DFT results

| Compound | Symmetry | Theory | Volume [Å³ per atom] |
|---|---|---|---|
| strontium arsenide (Sr<sub>3</sub>As<sub>2</sub>) | Immm, #71 | r²SCAN+rVV10 | 39.8 |
| Br2 Cl4 Rb2 Te1 | I4/mmm, #139 | r²SCAN+SOC | 32.3 |
| Bi3 C2 Sc6 | I4/mmm, #139 | PET-OMat-S (machine-learned potential) | 22.1 |
| Au1 Mg1 Zn2 | I-4m2, #119 | PET-MAD-S 1.6 (machine-learned potential) | 15.9 |
| ordered ZrTe<sub>0.5</sub>Se<sub>0.5</sub> | Pmc2<sub>1</sub>, #26 | optB86b-vdW | 22.5 |
| Pd1 Rh2 | P-3m1, #164 | r²SCAN+SOC | 14.1 |
| InTeS2 | R-3m | PET-OMAD-S (machine-learned potential) | 24.8 |
| hexagonal perovskite rubidium cobalt trichloride | P6<sub>3</sub>/mmc, #194 | DFT (PBEsol) | 23.8 |
| Mn1 O6 Pt2 | P-31m, #162 | r²SCAN+rVV10 | 11.2 |
| Fe1 Se2 Ti3 Zr3 | P31m, #157 | r2SCAN meta-GGA | 17.5 |
| Ga1 Mg2 Rh3 | P4/mmm, #123 | DFT (PBEsol) | 14.2 |
| Fe1 Mn1 Ni9 Pt1 | Amm2, #38 | DFT (PBEsol) | 11.1 |